Computed values

lutetium selenide (Lu2Se3) [C2/m] | r²SCAN+D4 | density ρ 7.25 g/cc
Th3As5S [C2/m] | r2SCAN meta-GGA | density ρ 8.55 g/cc | formation energy ΔEcp relative to the most competing phases -5 meV/atom | cohesive energy 5.34 eV per atom | total density of states (TDOS) at EF 0.21 per eV per atom
vanadium carbide (V4C3) [Cmmm] | r2SCAN meta-GGA | density ρ 5.76 g/cc | formation energy ΔEcp relative to the most competing phases 62 meV/atom | cohesive energy 6.50 eV per atom | total density of states (TDOS) at EF 0.61 per eV per atom
lanthanum vanadium oxide (LaV3O9) [P21/m] | r2SCAN meta-GGA | density ρ 4.19 g/cc | formation energy ΔEcp relative to the most competing phases 14 meV/atom | cohesive energy 6.18 eV per atom